MgAuBi (#129) was studied in WC, where its DOS near EF (about ±0.2 eV) equals 0.240 states/eV per atom. HfMo2Si6 (C222) was studied in DFT (r2SCAN) (remark: doubtful: the average over energy may be far from the value at the Fermi level itself, and can even change the other way), where its DOS near EF (about ±0.2 eV) equals 0.226 states/eV per atom. Within DFT-PBEsol, FeB-type manganese monoboride (pressure: 4.5 GPa) is found to have a DOS near EF (about ±0.2 eV) of 0.598 states/eV per atom, a spin polarisation near the Fermi level of 32.43 % and a largest on-site spin moment of 1.699 μ_B. L12 PtNi3 was studied in PW91, where its DOS near EF (about ±0.2 eV) equals 1.619 states/eV per atom, its average Fermi velocity equals 2.538 10⁵ m/s, its spin polarisation near the Fermi level equals -66.82 % and its largest on-site spin moment equals 0.739 μ_B. Within r²SCAN+rVV10, ZrTaC2 (#166) (under +2.4% shear between [0001] and [1-100]) is found to have a DOS near EF (about ±0.2 eV) of 0.276 states/eV per atom and an average Fermi velocity of 7.606 10⁵ m/s. Within DFT-PBE, AgCuBi2 (Immm) is found to have a DOS near EF (about ±0.2 eV) of 0.425 states/eV per atom and an average Fermi velocity of 8.087 10⁵ m/s. Ti3ScN (Pm-3m) (at 1.5 GPa) was studied in WC, where its DOS near EF (about ±0.2 eV) equals 1.123 states/eV per atom. Within DFT (r2SCAN), merenskyite (palladium ditelluride) is found to have a DOS near EF (about ±0.2 eV) of 0.454 states/eV per atom and an average Fermi velocity of 6.496 10⁵ m/s. Within LAK, Fe3Co2Mn (P4/mmm) is found to have a DOS near EF (about ±0.2 eV) of 0.439 states/eV per atom, a spin polarisation near the Fermi level of -38.41 % and a largest on-site spin moment of 3.075 μ_B. Within DFT-PBEsol, TiPbCSn (#156) (pressure: 4 GPa) is found to have a DOS near EF (about ±0.2 eV) of 0.719 states/eV per atom. Within DFT-PBE, TaWMoP3 (#8) (under biaxial strain of -2% in the (100) plane) is found to have a DOS near EF (about ±0.2 eV) of 0.480 states/eV per atom, a ΔE vs. the undeformed cell of 15.97 meV atom⁻¹ and an average in-plane stress (tensile positive) of -8.670 GPa. Within DFT-PBE, SnSi3 (P3m1) (on the lattice of GeSi3) is found to have a DOS near EF (about ±0.2 eV) of 0.117 states/eV per atom. Sn2SeCTe5 (#156) (using the Ge2SeCTe5 cell parameters) was studied in DFT (LDA) (remark: doubtful), where its DOS near EF (about ±0.2 eV) equals 0.229 states/eV per atom. Within DFT-PBEsol, Li6CSe (#187) (pressure: 12 GPa) is found to have a DOS near EF (about ±0.2 eV) of 0.104 states/eV per atom. Within DFT (LDA), ordered Zr0.5Ti0.5Si (#59) is found to have a DOS near EF (about ±0.2 eV) of 0.405 states/eV per atom. MnCoB2 (#31) was studied in DFT-PBE, where its DOS near EF (about ±0.2 eV) equals 0.506 states/eV per atom, its spin polarisation near the Fermi level equals -46.10 % and its largest on-site spin moment equals 1.776 μ_B.